DFT results

HSE06 hybrid DFT gives KPuO2(NO3)3 (space group C2/c) a calculated energy gap of 3.50 eV.

r2SCAN meta-GGA gives Ti2CuAu2 (space group C2/m) a plasma frequency of 2.14 eV, a Fermi velocity vF (rms) of 2.33 ×10⁵ m/s, a ρλ of 28.3 ×10⁻¹⁶ Ω m², a lowest free-carrier plasma energy of 1.96 eV, a ħω_p (max) of 2.31 eV and a best-axis ρλ of 21.2 ×10⁻¹⁶ Ω m².

r2SCAN meta-GGA predicts that Fe6Al2B (space group Fm-3m) has an average Bader volume per Fe atom of 13.2 Å^3, an average Bader volume per Al atom of 8.9 Å^3 and an average Bader volume per B atom of 9.0 Å^3.

r2SCAN meta-GGA gives Pd8InSb2 (space group Cm) an E_form of -0.43 eV atom⁻¹.

HSE06 hybrid DFT gives PdSiS3 (space group C2/m) a calculated energy gap of 2.33 eV.

r2SCAN with spin–orbit coupling gives MnGa4O8 (space group C2/m) a MCA constant of 0.11 MJ/m³, an E_MAE of 0.097 meV per magnetic atom, a μ₀H_a of 1.1 T, a magnetic hardness parameter √(K/(μ₀M_s²)) of 1.50, an upper limit of the energy product of 12 kJ/m³ and a spin magnetisation of 0.25 T.

r2SCAN meta-GGA predicts that MnAu6Ge (space group I4/mmm) has a m(Mn) of 4.28 μB.

r2SCAN meta-GGA predicts that MgGa4 (space group Imma) (remark: metallic, and in good metals electrons carry most of the heat) has a ratio of bulk modulus to shear modulus of 4.71, a longitudinal sound velocity vL of 3.64 km/s, a vt of 1.48 km/s, an average speed of sound of 1.68 km/s, a Debye temperature (ΘD) of 190 K and a theoretical minimum κL of 0.53 W/(m·K).